DFT results

Task: estimate the r2SCAN on r2SCAN+rVV10 geometries result for a surface O atom (bonded to 3 Ru, and to Al of the adsorbate; 0.1 Å above the adsorbate-free surface's top heavy atom) beside intact adsorbed AlMe3 on Ru(0001), with a quarter layer of O in hcp hollows (2×2) (coverage 0.99 per nm²) (remark: partly dissociated, with a bond stretched by over 18%; at best metastable, as a reacted form is lower).
Answer: ground-state Bader charge of O -1.14 e and Bader charge on O in the core-hole state, including the charge of the hole -0.80 e

Q: What does one-shot HSE06 on r2SCAN+rVV10 orbitals and geometries give for a free-standing (211) film of 5 cation layers cut from antipolar orthorhombic (Pbca) ZrO2 (indexed on a 10.1 × 5.3 × 5.1 Å cell, bare) (remark: not checked against measurements)?
A: The surface energy σ (mean of both faces) is 1.15 J/m^2, the energy above the bulk monoclinic (P21/c) polymorph is 380.4 meV per cation and the bulk energy difference ΔE, parent phase minus monoclinic (P21/c) phase is 54.5 meV per cation.

Q: What does r2SCAN+rVV10 with PBEsol's Born charges and ε∞ give for rutile TiO2 with 1 Zr for Ti in 8 formula units ((101) film clamped to the lattice of IrO2, space group P-1, the ideal rutile cell's axes, single domain at 0 K and fixed strain) (remark: this method missed its lab check; for one orientation of the dopants; undoped rutile TiO2 comes out much too soft)?
A: The mean static dielectric constant ε_0 is 207, the out-of-plane ε(0) is 338, the static k-value in the a direction is 216, the static dielectric constant along b is 137 and the static relative permittivity along the c axis is 269.

Q: What does HISS give for F on O's site in amorphous In-Zn oxide (In:Zn = 2:1) (remark: a learned potential made the glass; not checked against measurements; only 8 of 16 sites gave a value; some sites trap no further electrons; some of its traps are shallow in r2SCAN, and may ionise in a larger cell)?
A: The standard deviation of the (+1/-1) charge transition level over sites is 0.33 eV.

Task: estimate the ωB97M-V//ωB97X-D3(BJ) result for the gas-phase dissociation SiH2(NMe2)2 → SiH(NMe2)2 + H (remark: not checked against measurements).
Answer: bond dissociation energy at 0 K 3.96 eV

Q: What does r²SCAN give for Be on Ta's site in amorphous TaN (mean over sites) (remark: a learned potential made the glass)?
A: The magnetic moment on Be is 0.0 μ_B and the NN distance around Be is 1.65 Å.

Task: estimate the PBEsol result for a 6-atom Ta cluster on monolayer WS2 (unreacted with the surface) (remark: the same calculation in r2SCAN+rVV10 missed its lab check; rests on an intact structure that is metastable against reacting with the surface; the flat form isn't level).
Answer: energy of the heaped or upright form less the flat-lying form -4.09 eV

Q: What does CCSD(T)//ωB97X-D3(BJ) give for gas-phase dissociative attachment (e + Zr(OH)2 → OH + Zr(OH)⁻) (remark: not checked against measurements; a ground state's spin is unsure)?
A: The thermodynamic energy threshold E_thr at 0 K is 4.89 eV.

Q: What does CCSD(T)//ωB97X-D3(BJ) give for the SiCl3 + HCl abstraction channel of the gas-phase H + SiCl4 reaction (remark: the same calculation in ωB97M-V missed its lab check on activation energies)?
A: The doublet TS enthalpy relative to isolated reactants (T = 298 K) is 84.3 kJ/mol.

Q: What does rev-vdW-DF2 give for iPr-dad adsorbed on Co/Si-terminated CoSi(100) precovered with 15.4 Si per nm² (1.56 nm² cell, iPr-dad: 1,4-diisopropyl-1,4-diazabutadiene) (remark: the surface itself rearranges; an adsorbed state may be short-lived; the layer is metastable)?
A: The shortest adsorbate-to-substrate N–Si bond distance is 1.74 Å, the shortest adsorbate-to-substrate C–Si bond distance is 1.91 Å, the longest carbon-carbon bond length in the adsorbate is 1.57 Å and the maximum C-N bond length within the adsorbate is 1.47 Å.

Q: What does ωB97M-V/C-PCM//B3LYP-D4 give for the aqueous cleavage of the Ga-O bond of Ga(OH)F(H2O)-OGa(OH)2(H2O) (a cluster model of Ga2O3) by OH⁻ (3 further explicit waters, etchant at 1 mol/L, hydrolysis) (remark: this method missed its lab check; the change with temperature is unreliable; the metal has fewer neighbors than in many solids, so may react far more easily than its film; the metal may hold too few waters; ωB97M-V's barriers on metals are below measured ones; forms with a further bridge, which can be much lower, were left out)?
A: The log10(k_Eyring/s⁻¹) per bond at 80 °C with 1 mol/L etchant is 9.7.

Task: estimate the HSE06 on r2SCAN geometries result for an O atom (neighbours Ga at 1.85 Å (which has 4 O), Zn at 2.00 Å (4 O), In at 2.11 Å (6 O); 2.42 Å from the defect) at interstitial H (charge 0; as H on metal; nearest metals Zn at 1.7 Å, In at 2.2 Å, Zn at 2.6 Å, Ga at 3.0 Å and Ga at 3.2 Å) in amorphous 5:1:3 indium-gallium-zinc oxide (remark: a learned potential made the glass; the structure isn't a minimum in HSE06; this form is never the stable one in HSE06).
Answer: ¹⁷O isotropic hyperfine coupling constant -32.0 MHz, principal ¹⁷O hyperfine coupling constant of smallest magnitude -11.5 MHz, ¹⁷O hyperfine tensor eigenvalue of second-largest magnitude -12.1 MHz and ¹⁷O hyperfine tensor eigenvalue of greatest magnitude -72.6 MHz